First-principles data

1. CH4N2S (P-421m): DFT (r2SCAN) m_e* 1.76 m₀
2. tetragonal TiGeO₄ (I4̄): DFT (r2SCAN) Hill-averaged shear modulus G_H 9.94 GPa, polycrystalline Young's modulus (Hill) 22.74 GPa, elastic stiffness c11 35.96 GPa, elastic stiffness c12 -16.26 GPa, elastic stiffness c13 5.93 GPa